Calculated properties

According to SevenNet-l3i5 (machine-learned potential), K4Ge4As2SbP [Cm, #8] has a formation energy of -0.30 eV per atom.
According to DFT (PBEsol), MnLi2Cl4 [Cmmm, #65] has a volume of 19.1 Å³ per atom.
According to DFT (r2SCAN), Sr2Fe2BiAsN [Cm] (1 + 1 superlattice) (remark: not the ground state; doubtful) has a formation energy of -0.44 eV per atom.
At the rev-vdW-DF2 level, MnCrS4 [P-6m2] (1 + 1 superlattice) shows a formation energy of -0.73 eV per atom.